Crystal; Space group; Case; Functional; Result
tetragonal Cu₂S; -; -; AMSET (on r²SCAN's bands); "photodiode electron mobility μn 604.1 cm²/Vs; μp in the photodiode 26.8 cm²/Vs"
Ni₂ZnO₄; I4₁/amd; -; Meep, on r²SCAN; "248 nm extinction ratio as a wire-grid polarizer 24.6 dB; wire grid polarizer transmission (248 nm) 45 %"
GaSiTe; R-3m; -; r2SCAN meta-GGA; net spin moment 0.00 μ_B/atom
ScHoO₃; Pnma; -; r2SCAN meta-GGA; "modulus of rigidity (G) 90 GPa; E 232 GPa"
LaYO2(O2); Cm; -; an optimally tuned hybrid (PBE-based); "tuned fraction of short-range exact exchange 33.0 %; spread Ω of the Wannier function used in the optimal tuning 1.87 Å²"
Cd₃Au; Pm3̄m; (210)-oriented surface; r2SCAN meta-GGA; specific surface energy 0.51 J m⁻²
Sc₅PS₄; Immm; -; r2SCAN meta-GGA; theoretical E_gap 0.00 eV
Cr4AlB6; Cmmm; -; r2SCAN meta-GGA; average volume per atom 8.5 Å3/atom
Ba₃Te₂O₉; P6₃/mmc; -; r²SCAN+rVV10; "maximum M2 (longitudinal acoustic mode) 2.34 10⁻¹⁵ s³/kg; maximum Brillouin figure of merit n⁷p²/(ρv) 89.5 10⁻⁹ m² s/kg; mean refractive index change per unit pressure 5.45 10⁻³ per GPa; max. stress optical coefficient (SOC) 3.70 per TPa"
Cu₃La₄O₄S₄; I4̄2m; -; r2SCAN meta-GGA; r2SCAN electron-phonon resistivity at room temperature in the lowest-resistivity direction, including any SOC correction 76.69 μΩ cm
Mn5Fe2; C2/c; (100) surface; r2SCAN meta-GGA; specific surface energy 1.92 J m⁻²
orthorhombic perovskite GaGdO₃; -; -; HSE06 hybrid DFT; theoretical E_gap 5.71 eV